Simulation summary

crystal & functional & remark & log10 of the bimolecular rate constant in cm³/(molecule·s) at 100 °C (high-pressure limit) & log10 of the bimolecular rate constant in cm³/(molecule·s) at 200 °C (high-pressure limit) & log10 of the bimolecular rate constant in cm³/(molecule·s) at 300 °C (high-pressure limit) & log10 of the bimolecular rate constant in cm³/(molecule·s) at 400 °C (high-pressure limit) \\
\hline
gas-phase protolysis Ir(C2H4)2Cp + N2H4 → Ir(NH2NH)(C2H4)2 + CpH & transition-state theory with Eckart tunneling on PBE0-D3(BJ)//ωB97X-D3(BJ) & the same calculation in ωB97M-V missed its lab check on rates & -34.3 & -30.2 & -27.5 & -25.6 \\